Computed values

crystal	case	functional	remark	result
the aqueous cleavage of the Si-O bond of Si(CH3)3-OSi(OH)3 (a cluster model of a silylated oxide or low-k film) by OH⁻	3 further explicit waters, etchant at 1 mol/L, associative path	PBE0-D3(BJ)/SMD//B3LYP-D4	this method missed its lab check	Gibbs energy of the reactant complex relative to the separated reactants (25 °C) -12.5 kJ/mol; Gibbs energy of the first transition state relative to the separated reactants (Si-O forms, 25 °C) 78.4 kJ/mol; Gibbs energy of the intermediate relative to the separated reactants (adduct, 25 °C) 70.6 kJ/mol; Gibbs energy of the second transition state relative to the separated reactants (Si-O breaks, 25 °C) 78.3 kJ/mol; Gibbs energy of the product complex relative to the separated reactants (25 °C) 1.1 kJ/mol
the aqueous cleavage of the Si-H bond of Si(SiH3)(SnH3)(OH)-H (a cluster model of SiGeSn) by water	3 further explicit waters, in pure water, direct path with no adduct	ωB97M-V/SMD//B3LYP-D4	this method missed its lab check	Gibbs energy of the reactant complex relative to the separated reactants (25 °C) 14.0 kJ/mol; Gibbs energy of the transition state relative to the separated reactants (Si-O forms, Si-H breaks and 3 H transfers, 25 °C) 113.3 kJ/mol; Gibbs energy of the product complex relative to the separated reactants (25 °C) -64.3 kJ/mol
oxidative attack of H$_2$O$_2$ on the Si–Ge bond of the SiH$_3$–GeH$_3$ cluster model of SiGe in water	extra explicit H2O: 3, etchant: 1 mol/L, reaction type: multistep oxidation	PBE0-D3(BJ)/SMD//B3LYP-D4	this method missed its lab check	Gibbs energy of the reactant complex relative to the separated reactants (25 °C) 28.9 kJ/mol; Gibbs energy of the intermediate relative to the separated reactants (adduct, 25 °C) 95.5 kJ/mol; Gibbs energy of the second transition state relative to the separated reactants (Ge-O forms, Si-Ge breaks, O-O breaks and H transfer, 25 °C) 120.7 kJ/mol; Gibbs energy of the product complex relative to the separated reactants (25 °C) -386.2 kJ/mol
silicon–bromine bond scission in SiH$_3$-Br on reaction with HF$_2$⁻ under aqueous conditions	3 additional explicit water molecules, 1 M etchant, associative mechanism	ωB97M-V/C-PCM//B3LYP-D4	this method missed its lab check	Gibbs energy of the reactant complex relative to the separated reactants (25 °C) 31.7 kJ/mol; Gibbs energy of the intermediate relative to the separated reactants (adduct, 25 °C) -39.9 kJ/mol; Gibbs energy of the product complex relative to the separated reactants (25 °C) -60.8 kJ/mol
cleavage of the Y–O bond by aqueous OH⁻ in the Y(OH)$_2$(H$_2$O)-OY(OH)$_2$(H$_2$O) cluster model of Y$_2$O$_3$	1 M etchant, +3 explicit H2O, hydrolytic cleavage	ωB97M-V/C-PCM//B3LYP-D4	this method missed its lab check; includes the metal's uptake of water; the metal may hold too few waters; forms with a further bridge, which can be much lower, were left out	Gibbs energy of the reactant complex relative to the separated reactants (25 °C) -133.9 kJ/mol; Gibbs energy of the transition state relative to the separated reactants (Y-O breaks, 25 °C) -84.0 kJ/mol; Gibbs energy of the product complex relative to the separated reactants (25 °C) -86.8 kJ/mol
aqueous oxidation of the Si-Si bond of SiH2-SiH2 in the ring SiH2(SiH2)3 (a cluster model of amorphous silicon) by HO2⁻	extra explicit H2O: 3, etchant: 1 mol/L, reaction type: multistep oxidation	DLPNO-CCSD(T)/CBS//B3LYP-D4 plus ωB97M-V/SMD solvation	this method missed its lab check	Gibbs energy of the reactant complex relative to the separated reactants (25 °C) 21.7 kJ/mol; Gibbs energy of the first transition state relative to the separated reactants (Si-O forms, 25 °C) 28.4 kJ/mol; Gibbs energy of the first intermediate relative to the separated reactants (with the bond whole, 25 °C) 6.1 kJ/mol; Gibbs energy of the second transition state relative to the separated reactants (Si-Si breaks, 25 °C) 14.7 kJ/mol; Gibbs energy of the second intermediate relative to the separated reactants (with the bond broken and nothing in its place, 25 °C) -4.4 kJ/mol; Gibbs energy of the third transition state relative to the separated reactants (Si-O forms and O-O breaks, 25 °C) 23.0 kJ/mol
the aqueous cleavage of the Si-Si bond of Si(SiH3)F2-SiH3 (a cluster model of silicon) by HF	3 further explicit waters, etchant at 1 mol/L, associative path	r2SCAN-D4/SMD//B3LYP-D4	this method missed its lab check	Gibbs energy of the reactant complex relative to the separated reactants (25 °C) 24.3 kJ/mol; Gibbs energy of the first transition state relative to the separated reactants (Si-F forms and H transfer, 25 °C) 21.7 kJ/mol; Gibbs energy of the intermediate relative to the separated reactants (adduct, 25 °C) 15.8 kJ/mol; Gibbs energy of the second transition state relative to the separated reactants (Si-Si breaks and 2 H transfers, 25 °C) 65.5 kJ/mol; Gibbs energy of the product complex relative to the separated reactants (25 °C) -94.5 kJ/mol
Ge-H bond oxidation by H$_2$O$_2$ in water (SiGe cluster model Ge(SiH$_3$)F$_2$-H)	extra explicit H2O: 3, etchant: 1 mol/L, reaction type: multistep oxidation	ωB97M-V/C-PCM//B3LYP-D4	this method missed its lab check	Gibbs energy of the reactant complex relative to the separated reactants (25 °C) 16.8 kJ/mol; Gibbs energy of the intermediate relative to the separated reactants (adduct, 25 °C) 51.3 kJ/mol; Gibbs energy of the product complex relative to the separated reactants (25 °C) -371.0 kJ/mol
aqueous oxidation of the Ge-Ge bond of GeH(SiH3)2-GeH3 (a cluster model of SiGe) by HO2⁻	extra explicit H2O: 3, etchant: 1 mol/L, reaction type: multistep oxidation	LC-ωPBE-D3(BJ)/SMD//B3LYP-D4	this method missed its lab check	Gibbs energy of the reactant complex relative to the separated reactants (25 °C) 20.3 kJ/mol; Gibbs energy of the first transition state relative to the separated reactants (Ge-O forms and Ge-Ge breaks, 25 °C) 106.6 kJ/mol; Gibbs energy of the intermediate relative to the separated reactants (with the bond broken and nothing in its place, 25 °C) 88.9 kJ/mol; Gibbs energy of the second transition state relative to the separated reactants (Ge-O forms and O-O breaks, 25 °C) 152.9 kJ/mol; Gibbs energy of the product complex relative to the separated reactants (25 °C) -308.4 kJ/mol
the aqueous cleavage of the Al-O bond of Al(OH)2(H2O)-OSi(OH)3 (a cluster model of a silicate of Al) by NH3	3 further explicit waters, etchant at 1 mol/L, a path on which the metal first binds the new group	ωB97M-V/C-PCM//B3LYP-D4	this method missed its lab check; includes the metal's uptake of water; the metal may hold too few waters; forms with a further bridge, which can be much lower, were left out	Gibbs energy of the reactant complex relative to the separated reactants (25 °C) -41.9 kJ/mol; Gibbs energy of the first transition state relative to the separated reactants (Al-N forms, 25 °C) 3.8 kJ/mol; Gibbs energy of the first intermediate relative to the separated reactants (with the bond whole and a new group other than water on the metal, 25 °C) -20.1 kJ/mol; Gibbs energy of the second transition state relative to the separated reactants (2 H transfers, 25 °C) 10.1 kJ/mol; Gibbs energy of the second intermediate relative to the separated reactants (with the bond whole and a new group other than water on the metal, 25 °C) -5.4 kJ/mol; Gibbs energy of the third transition state relative to the separated reactants (Al-O breaks, 25 °C) 6.5 kJ/mol
breaking of the Si-O bond in a cluster model of SiO$_2$, Si(OSiH$_3$)$_2$F-OSiH$_3$, on reaction with HF in the aqueous phase	3 additional explicit water molecules, 1 M etchant, associative mechanism	LC-ωPBE-D3(BJ)/SMD//B3LYP-D4	this method missed its lab check	Gibbs energy of the reactant complex relative to the separated reactants (25 °C) 30.9 kJ/mol; Gibbs energy of the first transition state relative to the separated reactants (Si-F forms and H transfer, 25 °C) 39.6 kJ/mol; Gibbs energy of the intermediate relative to the separated reactants (adduct, 25 °C) 33.7 kJ/mol; Gibbs energy of the second transition state relative to the separated reactants (Si-O breaks and H transfer, 25 °C) 48.9 kJ/mol; Gibbs energy of the product complex relative to the separated reactants (25 °C) 30.8 kJ/mol
aqueous cleavage of the Si-O bond of Si(OSiH3)2(OH)-OSiH3 (a cluster model of SiO2) by water (helped by acetic acid)	3 additional explicit water molecules, 1 M etchant, associative mechanism	PBE0-D3(BJ)/SMD//B3LYP-D4	this method missed its lab check	Gibbs energy of the reactant complex relative to the separated reactants (25 °C) 12.6 kJ/mol; Gibbs energy of the first transition state relative to the separated reactants (Si-O forms, 25 °C) 66.5 kJ/mol; Gibbs energy of the intermediate relative to the separated reactants (adduct, 25 °C) 57.9 kJ/mol; Gibbs energy of the second transition state relative to the separated reactants (Si-O breaks and 2 H transfers, 25 °C) 80.3 kJ/mol; Gibbs energy of the product complex relative to the separated reactants (25 °C) 24.4 kJ/mol
aqueous cleavage of the Si-O bond of Si(OSiH3)2(SiH3)-OSiH3 (a cluster model of silicon's native oxide) by F⁻	3 additional explicit water molecules, 1 M etchant, associative mechanism	PBE0-D3(BJ)/SMD//B3LYP-D4	this method missed its lab check	Gibbs energy of the reactant complex relative to the separated reactants (25 °C) 43.4 kJ/mol; Gibbs energy of the intermediate relative to the separated reactants (adduct, 25 °C) 38.0 kJ/mol; Gibbs energy of the second transition state relative to the separated reactants (Si-O breaks, 25 °C) 74.8 kJ/mol; Gibbs energy of the product complex relative to the separated reactants (25 °C) 45.8 kJ/mol
Si–C cleavage reaction Si(OSiH$_3$)$_3$–CH$_3$ + 2 HF in water (cluster model of low-k OSG)	reactants plus 3 explicit H2O, preformed etchant complex conc. 1 M, associative mechanism	ωB97M-V/SMD//B3LYP-D4	this method missed its lab check	Gibbs energy of the reactant complex relative to the separated reactants (25 °C) 35.5 kJ/mol; Gibbs energy of the first transition state relative to the separated reactants (Si-F forms and H transfer, 25 °C) 81.8 kJ/mol; Gibbs energy of the intermediate relative to the separated reactants (adduct, 25 °C) 71.7 kJ/mol; Gibbs energy of the second transition state relative to the separated reactants (Si-C breaks and 2 H transfers, 25 °C) 177.0 kJ/mol; Gibbs energy of the product complex relative to the separated reactants (25 °C) -67.1 kJ/mol
Ti-O scission by HO$_2$⁻(aq) (no O-O scission in the anion, TiO$_2$ modeled as the cluster Ti(OH)$_3$-OTi(OH)$_3$)	pathway with the entering group first bound to the metal, at 1 M etchant with 3 more explicit waters	PBE0-D3(BJ)/SMD//B3LYP-D4	this method missed its lab check; includes the metal's uptake of water; the metal may hold too few waters; forms with a further bridge, which can be much lower, were left out	Gibbs energy of the reactant complex relative to the separated reactants (25 °C) -49.3 kJ/mol; Gibbs energy of the first transition state relative to the separated reactants (Ti-O forms, 25 °C) -24.5 kJ/mol; Gibbs energy of the first intermediate relative to the separated reactants (with the bond whole and a new group other than water on the metal, 25 °C) -28.1 kJ/mol; Gibbs energy of the second transition state relative to the separated reactants (H transfer, 25 °C) -28.2 kJ/mol; Gibbs energy of the second intermediate relative to the separated reactants (with the bond whole and a new group other than water on the metal, 25 °C) -54.2 kJ/mol; Gibbs energy of the third transition state relative to the separated reactants (Ti-O forms and 2 H transfers, 25 °C) -56.8 kJ/mol
aqueous cleavage of the B-N bond of B(OH)2-NHB(NH2)2 (a cluster model of boron nitride) by HF	3 additional explicit water molecules, 1 M etchant, associative mechanism	ωB97M-V/SMD//B3LYP-D4	this method missed its lab check	Gibbs energy of the reactant complex relative to the separated reactants (25 °C) 9.7 kJ/mol; Gibbs energy of the first transition state relative to the separated reactants (B-F forms, 25 °C) 59.5 kJ/mol; Gibbs energy of the intermediate relative to the separated reactants (adduct, 25 °C) -11.2 kJ/mol; Gibbs energy of the second transition state relative to the separated reactants (B-N breaks, 25 °C) 10.8 kJ/mol; Gibbs energy of the product complex relative to the separated reactants (25 °C) -16.0 kJ/mol
cleavage of the Ge–Si bond by aqueous OH⁻ in the GeH(SiH$_3$)(OH)-SiH$_3$ cluster model of SiGe	3 additional explicit water molecules, 1 M etchant, associative mechanism	ωB97M-V/SMD//B3LYP-D4	this method missed its lab check	Gibbs energy of the reactant complex relative to the separated reactants (25 °C) 12.3 kJ/mol; Gibbs energy of the first transition state relative to the separated reactants (Ge-O forms and H transfer, 25 °C) 34.5 kJ/mol; Gibbs energy of the first intermediate relative to the separated reactants (adduct, 25 °C) 30.8 kJ/mol; Gibbs energy of the second transition state relative to the separated reactants (Ge-Si breaks, 25 °C) 78.3 kJ/mol; Gibbs energy of the second intermediate relative to the separated reactants (with the bond broken and a new group on the center, 25 °C) 74.2 kJ/mol; Gibbs energy of the third transition state relative to the separated reactants (H transfer, 25 °C) 84.8 kJ/mol
breaking of the Si-O bond in a cluster model of SiO$_2$, Si(OSiH$_3$)(OH)F-OSiH$_3$, on reaction with HF in the aqueous phase	3 additional explicit water molecules, 1 M etchant, associative mechanism	ωB97M-V/C-PCM//B3LYP-D4	this method missed its lab check	Gibbs energy of the reactant complex relative to the separated reactants (25 °C) 27.2 kJ/mol; Gibbs energy of the first transition state relative to the separated reactants (Si-F forms and 2 H transfers, 25 °C) 51.8 kJ/mol; Gibbs energy of the first intermediate relative to the separated reactants (adduct, 25 °C) 35.1 kJ/mol; Gibbs energy of the second transition state relative to the separated reactants (H transfer, 25 °C) 39.3 kJ/mol; Gibbs energy of the second intermediate relative to the separated reactants (adduct, 25 °C) 37.2 kJ/mol; Gibbs energy of the third transition state relative to the separated reactants (Si-O breaks, 25 °C) 43.5 kJ/mol
the aqueous cleavage of the Si-C bond of Si(OH)3-CH2SiH3 (a cluster model of SiC or SiCO) by water	1 further explicit water, in pure water, direct path with no adduct	DLPNO-CCSD(T)/CBS//B3LYP-D4 plus ωB97M-V/SMD solvation	this method missed its lab check	Gibbs energy of the reactant complex relative to the separated reactants (25 °C) 15.5 kJ/mol; Gibbs energy of the transition state relative to the separated reactants (Si-O forms, Si-C breaks and H transfer, 25 °C) 204.4 kJ/mol; Gibbs energy of the product complex relative to the separated reactants (25 °C) -59.7 kJ/mol
B–O bond scission via acidic hydrolysis with H$_3$O⁺(aq) in the B(OH)$_2$–OSi(OH)$_3$ cluster model of borosilicate glass	3 additional explicit water molecules, 1 M etchant, associative mechanism	LC-ωPBE-D3(BJ)/SMD//B3LYP-D4	this method missed its lab check; probably too high, as the hydronium must stay beside the bond	Gibbs energy of the reactant complex relative to the separated reactants (25 °C) 36.0 kJ/mol; Gibbs energy of the first transition state relative to the separated reactants (B-O forms, 25 °C) 62.8 kJ/mol; Gibbs energy of the first intermediate relative to the separated reactants (adduct, 25 °C) 53.8 kJ/mol; Gibbs energy of the second intermediate relative to the separated reactants (adduct, 25 °C) 62.2 kJ/mol; Gibbs energy of the third transition state relative to the separated reactants (B-O breaks and H transfer, 25 °C) 78.1 kJ/mol; Gibbs energy of the product complex relative to the separated reactants (25 °C) 39.5 kJ/mol
HF$_2$⁻-induced Ge–Ge cleavage of GeH(GeH$_3$)F-GeH$_3$ in water (cluster model for Ge)	3 additional explicit water molecules, 1 M etchant, associative mechanism	LC-ωPBE-D3(BJ)/SMD//B3LYP-D4	this method missed its lab check	Gibbs energy of the reactant complex relative to the separated reactants (25 °C) 31.0 kJ/mol; Gibbs energy of the first intermediate relative to the separated reactants (adduct, 25 °C) 25.6 kJ/mol; Gibbs energy of the second intermediate relative to the separated reactants (with the bond broken and a new group on the center, 25 °C) 143.3 kJ/mol; Gibbs energy of the third transition state relative to the separated reactants (2 H transfers, 25 °C) 151.7 kJ/mol; Gibbs energy of the product complex relative to the separated reactants (25 °C) 9.7 kJ/mol
cleavage of the Ge–H bond in the GeH$_2$(SiH$_3$)–H cluster model of SiGe by HF$_2$⁻ in aqueous solution	3 more waters included explicitly, 1 mol dm⁻³ etchant, proceeds directly with no adduct	r2SCAN-D4/SMD//B3LYP-D4	this method missed its lab check	Gibbs energy of the reactant complex relative to the separated reactants (25 °C) 28.2 kJ/mol; Gibbs energy of the transition state relative to the separated reactants (Ge-F forms, Ge-H breaks and H transfer, 25 °C) 117.2 kJ/mol; Gibbs energy of the product complex relative to the separated reactants (25 °C) 18.4 kJ/mol
Si-C bond-breaking step in wet etching of low-k SiCOH (modeled by the Si(OSiH$_3$)$_3$-CH$_3$ cluster) by HF in water	3 more waters included explicitly, 1 mol dm⁻³ etchant, proceeds directly with no adduct	DLPNO-CCSD(T)/CBS//B3LYP-D4 plus ωB97M-V/SMD solvation	this method missed its lab check	Gibbs energy of the reactant complex relative to the separated reactants (25 °C) 34.7 kJ/mol; Gibbs energy of the transition state relative to the separated reactants (Si-F forms, Si-C breaks and 4 H transfers, 25 °C) 187.1 kJ/mol; Gibbs energy of the product complex relative to the separated reactants (25 °C) -72.5 kJ/mol
Zn–O cleavage by HF(aq) in Zn(OH)(H$_2$O)$_2$–OIn(OH)$_2$(H$_2$O) (In, Ga, Zn or Sn oxide model cluster, e.g. for IGZO or ITO)	pathway with the entering group first bound to the metal, at 1 M etchant with 3 more explicit waters	PBE0-D3(BJ)/SMD//B3LYP-D4	this method missed its lab check; includes the metal's uptake of water; the metal may hold too few waters; forms with a further bridge, which can be much lower, were left out	Gibbs energy of the reactant complex relative to the separated reactants (25 °C) -26.9 kJ/mol; Gibbs energy of the first transition state relative to the separated reactants (Zn-F forms, 25 °C) -14.2 kJ/mol; Gibbs energy of the intermediate relative to the separated reactants (with the bond whole and a new group other than water on the metal, 25 °C) -36.6 kJ/mol; Gibbs energy of the second transition state relative to the separated reactants (Zn-O breaks, 25 °C) -5.7 kJ/mol; Gibbs energy of the product complex relative to the separated reactants (25 °C) -23.1 kJ/mol